First-principles data

DFT-PBE predicts that Sr incorporated on the K sublattice in KNaSe (F-43m, No. 216) (25% Sr) (remark: doubtful) has a total spin magnetic moment of the cell of 0.482 Bohr magnetons and a maximum local spin moment of 0.013 Bohr magnetons. DFT-PBE predicts that the (110) facet of ordered Hf0.5Ti0.5Si (P21/m, No. 11) (9.0 Å film) has an E_vac − EF of 3.36 eV. SCAN gives a (10-10)-oriented film of CV2 (about 10 Å thick) an E_vac − EF of 3.32 eV. PET-OMat-S+D3(BJ) (machine-learned potential) gives an ultrathin sheet of ordered In0.25Ga0.75Se (Cm, No. 8) (1 layer) an energy of cleavage of 0.30 J/m^2. PBE+D3(BJ) predicts that MgSbSe3 (R-3) has a harmonic mean of the directional hole effective masses of 0.905 m₀. PET-OMAD-S (machine-learned potential) gives ZrSnSe4 (P2/m, No. 10) (remark: doubtful: it includes the strain energy of another functional's geometry) an E_form of -0.79 eV per atom. PW91 predicts that the (11-20) facet of ordered Sn0.5Ge0.25Si0.25 (R3m, No. 160) (8.5 Å film, hydrogen-capped) has a conduction band minimum below the vacuum level of 3.83 eV. DFT-PBE predicts that the (010) facet of Na2LaLuS4 (C2/m, No. 12) (6.1 Å film) has an average distance from each atom to its closest neighbor of 2.702 angstrom, a distance between the top and bottom atomic planes of the slab of 4.213 angstrom and a minimum interatomic distance of 2.534 angstrom. DFT-PBE predicts that cobalt monoaluminide (CoAl) (R-3m, No. 166) has a net magnetic moment μ of 0.34 μB/atom. HSE06@PBE predicts that the (11-20) facet of hexagonal cadmium(II) telluride (6.9 Å film) has a valence band maximum below the vacuum level of 5.89 eV. In experiments on CdTe (F-43m), the ionisation energy is 5.8 eV. DFT-PBE gives rutile vanadium(IV) oxide (remark: doubtful: it includes the strain energy of another functional's geometry) an E_form of -2.34 eV per atom. As measured, VO2 (P42/mnm) has a formation enthalpy of -713 kJ/mol (tetragonal). B3LYP gives Ge incorporated on the Bi sublattice (6-fold site) in LaBi2FeO6 (R3, No. 146) (1 in 6) a calculated energy separation between the highest filled and lowest empty states of 1.555 eV, a total spin magnetic moment of the cell of 14 Bohr magnetons and a maximum local spin moment of 3.978 Bohr magnetons. PET-OMat-S (machine-learned potential) gives ordered In0.5Al0.5P0.5Sb0.5 (P3m1, No. 156) a Voigt–Reuss–Hill shear modulus of 21.01 GPa, a Hill Young's modulus EH of 55.05 GPa, a C11 of 70.96 GPa, a C12 of 31.32 GPa, a C13 of 33.95 GPa and a C33 of 101.5 GPa. PBE+D3(BJ) predicts that an ultrathin sheet of Pt3Se4Te2 (P3m1, No. 156) (2 layers) has a mean density of states in a window of roughly ±0.2 eV centred on EF of 0.302 states/eV per atom. DFT-PBEsol predicts that Au2AgSn (P-6m2, No. 187) has a frequency of the lowest Γ-point optical mode (negative values denote imaginary frequencies) of 77.74 cm⁻¹. DFT-PBE predicts that the (10-11) facet of ilmenite-type sodium metaniobate (13.3 Å film) (remark: doubtful: it includes the strain energy of another functional's geometry) has a γ_surf of 0.67 J/m^2.